Simulation summary

Within PBEsol, cubic IrAgCs2Cl6 in Fm-3m is found to have a computed band gap of 0.45 eV.

monoclinic Al2SeS in P21/m (on the lattice of Ga2SeS) was studied in r²SCANh, where its computed band gap equals 1.97 eV.

Within HISS+SOC, triclinic C4H5IN2O in P-1 (-1.5% biaxial strain in the (010) plane) is found to have a computed band gap of 5.20 eV.

monoclinic NiW3Nb2 in C2 (at 8 GPa) was studied in r2SCAN, where its computed band gap equals 0.00 eV.

Within HSE06, monoclinic WSrBa2O6 in C2/m (+2.25% biaxial strain in the (010) plane) is found to have a computed band gap of 4.28 eV.

K2NaGeOF5 in I4mm was studied in HSE06, where its computed band gap equals 5.35 eV.

Within HSE06, trigonal CoAgRb2Cl6 in P-3m1 is found to have a computed band gap of 2.39 eV.

CsCl-type AlRh (-0.75% biaxial strain in the (001) plane) was studied in PBEsol, where its computed band gap equals 0.00 eV.

triclinic C10H8Br2Cl2Bi2Pt in P-1 was studied in rev-vdW-DF2 (remark: doubtful: the gap is so narrow that the bands may be crossed or inverted), where its computed band gap equals 0.07 eV.

Within evGW0@r²SCAN, monoclinic RuRb4O4 in C2/m is found to have a computed band gap of 2.64 eV.

HfPd2Se6 in C2/m was studied in HISS, where its computed band gap equals 0.44 eV.

tetragonal Ag2Ta5W in P-4m2 was studied in HISS, where its computed band gap equals 0.00 eV.